{"compound": "bare Si(100), with buckled dimers (p(2×2)) versus amorphous Si2N2O with 1.7 NH2, 3.4 OH and 3.4 NH per nm²", "system": "initial uptake of BCl3 with no inhibitor, precursor at 10 Pa", "method": "transition-state theory on optB88-vdW//r²SCAN+rVV10 (no better than guessing on published processes)", "remark": "r2SCAN+rVV10 missed its lab check on sticking probabilities; first steps on ideal surfaces, not a film's selectivity; one patch of a glass that a learned potential made; the slab has a lower form; this approach missed its lab check on selectivity; uptake on bare Si may be too high", "log₁₀ of the uptake rate on bare Si relative to that on Si2N2O (T = 400 °C)": -0.1}